- reaction Ru(chd)(CO)3* → Ru(cyclo[CH2CHCHCHCHCH])(CO)3* + H* on Al-terminated RuAl(100) precovered with 4.3 C2H5 per nm², 1.61 nm² cell, chd: 1,3-cyclohexadiene: RPBE//rev-vdW-DF2 (remark: the barrier may be too high, as the path starts above the reactants' lowest state; no saddle was found on the path) highest energy on the proposed pathway, relative to the vapour-phase reactant 4.36 eV
- the reaction Al(CH3)2Cl* → Al(CH3)2* + Cl* on Al/Ni-terminated NiAl(110) precovered with 3.2 PF3 per nm², 0.94 nm² cell: RPBE//rev-vdW-DF2 (remark: no saddle was found on the path) highest energy on the proposed pathway, relative to the vapour-phase reactant 0.96 eV, highest energy along the proposed pathway minus the clean-surface value, both relative to the gas phase 0.91 eV
- reaction H2O2* → 2 OH* on Ir(111) precovered with 1.9 (MeCp) per nm², 1.61 nm² surface supercell: optB88-vdW//rev-vdW-DF2 (remark: the same calculation in rev-vdW-DF2 missed its lab check on clean surfaces' barriers; any barrier to entering the layer is left out; no saddle was found on the path) highest energy on the proposed pathway, relative to the vapour-phase reactant -0.73 eV
- the reaction SiH2I2* → SiH2I* + I* on Mo(110): r2SCAN+rVV10//rev-vdW-DF2 (remark: the same calculation in rev-vdW-DF2 missed its lab check; it probably has a faster way to split; no saddle, as the path falls straight to the products; a reactant or product has no intact minimum; further bonds break past the saddle) highest energy on the proposed pathway, relative to the vapour-phase reactant -0.79 eV